Calculated properties

Calculations on C15 LuNi2 (at the lattice parameters of PuNi2) with DFT-PBEsol yield a mean nearest-neighbour (NN) spacing of 2.612 Å and a mean Lu-site bond distance (CN = 16) of 2.929 Å.
With PET-OMat-S (machine-learned potential), we obtain for In3Ga4N6As (space group Cm) (remark: without LO-TO splitting) a highest Γ-point phonon frequency of 613 cm-1.
Calculations on tetragonal Co4Fe3Ni (space group P-4m2) (at p = 6 GPa) with DFT-PBEsol yield a near-Fermi-level density of states (DOS, window half-width ≈ 0.2 eV) of 1.093 states/eV per atom, a spin polarization around the Fermi energy of -46.51 %, a largest on-site spin moment of 2.452 Bohr magnetons and an orbital part of the moment on the most strongly magnetic element of 0.050 Bohr magnetons.
Calculations on hexagonal MgZrTe2 (space group P63/mmc) (at p = 1 GPa) with hybrid DFT (HSE06) yield a unit cell dimension a of 4.017 Å, a c lattice constant of 14.06 Å, a calculated density of 6.265 g/cm3, a mean nearest-neighbour (NN) spacing of 2.900 Å, a shortest Zr–neighbor distance in the first coordination shell of 2.930 Å and a first-shell Zr bond distance (max.) of 2.930 Å.
With DFT-PBEsol, we obtain for PtSeO4 (space group Cmcm) (at 7.5 GPa) a volume per atom of 11.0 Å^3/atom.
Calculations on tetragonal ordered SrTe0.5Se0.5 (space group P4/mmm) with AM05 yield a volume per atom of 30.4 Å^3/atom.
With BLYP+SOC, we obtain for tetragonal IrMn (space group P4/mmm) ([110]–[001] shear strain: +1.2%) a near-Fermi-level density of states (DOS, window half-width ≈ 0.4 eV) of 0.997 states/eV per atom, a largest on-site spin moment of 2.003 Bohr magnetons and a largest absolute orbital contribution to an atom's magnetic moment of 0.097 Bohr magnetons.
With r2SCAN+D3(BJ), we obtain for tetragonal CHN (at p = 4 GPa) (remark: doubtful) a hole effective mass (harmonic mean over directions) of 1.927 mₑ.
With r2SCAN+rVV10, we obtain for tetragonal Hf5Bi4 (space group I4/m) (-1.6% biaxial strain parallel to (001)) a near-Fermi-level density of states (DOS, window half-width ≈ 0.2 eV) of 1.079 states/eV per atom.
With rSCAN, we obtain for rock-salt gallium monotelluride (uniaxial strain ∥ [001]: +1.5%, transverse dimensions constant) a near-Fermi-level density of states (DOS, window half-width ≈ 0.2 eV) of 0.403 states/eV per atom, an avg. Fermi velocity vF of 11.13 10⁵ m/s, a strain energy of 1.179 meV per atom and a σ_uniaxial (tensile > 0) of 1.200 GPa.
With DFT-PBEsol, we obtain for rhombohedral ScIn3S6 (space group R3) a volume per atom of 21.7 Å^3/atom.
With DFT-PBEsol, we obtain for orthorhombic Ti5VAg8 (space group Cmmm) (+2.4% biaxial strain parallel to (001)) (remark: not the ground state) a net spin moment of 0.15 μ_B/atom.
With DFT (r2SCAN), we obtain for tetragonal Mo3Re5 (space group P4/mmm) a volume per atom of 15.1 Å^3/atom.
With DFT (LDA), we obtain for orthorhombic Sr2Pt3Ag4 (space group Fmmm) a near-Fermi-level density of states (DOS, window half-width ≈ 0.2 eV) of 0.318 states/eV per atom.
With DFT-PBEsol, we obtain for hexagonal Zr6GaP2 (space group P-62m) (+3% biaxial strain parallel to (0001)) a volume per atom of 19.4 Å^3/atom.
Calculations on NpB6 (space group P4/mmm) with DFT (LDA) yield a volume per atom of 9.3 Å^3/atom.
With r2SCAN+D3(BJ)-ATM, we obtain for triclinic C4H5IN2O (space group P-1) (-4.5% biaxial strain parallel to (010)) an electron effective mass m* of 1.49 mₑ.
Calculations on hexagonal ZnSe (zinc monoselenide) (space group P63/mmc) with r2SCAN-L yield a formation enthalpy of -0.47 eV atom⁻¹. Experiment gives ZnSe (F-43m) a formation enthalpy of -170.3 kJ/mol.
With evGW0@r2SCAN, we obtain for trigonal CdGeTeO6 (space group P312) a computed minimum direct band gap of 5.104 eV.
Calculations on orthorhombic C8O4Te2 (space group Pca21) with mBJ yield an electron effective mass m* of 2.82 mₑ.
With DFT (r2SCAN), we obtain for tetragonal LaAg2AlPb (space group I4mm) (I4mm site ordering, fraction of unlike pairs = 100%) (remark: doubtful) a relative energy E_rel (reference: P4/mmm ordering) of -24.03 meV per atom.
Calculations on tetragonal Y4Rh2Co2BC (space group I4/mmm) with DFT (r2SCAN) yield a near-Fermi-level density of states (DOS, window half-width ≈ 0.2 eV) of 0.351 states/eV per atom, a spin polarization around the Fermi energy of -15.46 % and a largest on-site spin moment of 1.012 Bohr magnetons.
Calculations on monoclinic W4Se5O3 (space group Cm) with r2SCAN+D3(BJ) yield a hole effective mass (harmonic mean over directions) of 0.751 mₑ.
With DFT-PBEsol, we obtain for rhombohedral WHf3S4Se4 (space group R3m) a formation enthalpy of -1.15 eV atom⁻¹.